DFT results

HSE06 run on LiZn2InTe4 in I-4 finished: net magnetic moment = 0.00 μB/atom
r²SCAN run on Er7In9O24 in R-3 (remark: 4f moments left out) finished: net magnetic moment = 0.00 μB/atom
r²SCAN run on bismuth pyrotitanate in P21 finished: net magnetic moment = 0.00 μB/atom
r²SCAN run on InGeSe in R-3m finished: net magnetic moment = 0.00 μB/atom
r²SCAN run on Lu2MoCo2 in Immm finished: net magnetic moment = 0.00 μB/atom
r²SCAN run on CsCl2F in Pnma finished: net magnetic moment = 0.00 μB/atom
r²SCAN run on Mg2NiGa in F-43m finished: net magnetic moment = 0.00 μB/atom
r2SCAN+rVV10 run on NaBiW2O8 in I-4 finished: net magnetic moment = 0.00 μB/atom